Simulation summary

crystal  space group  functional  adsorption energy of H by a learned potential, on a structure that it relaxed and DFT didn't [eV]
Rb2NaOsO6 (010) surface  No. 42  learned potential, on a structure that it relaxed and DFT didn't  -2.74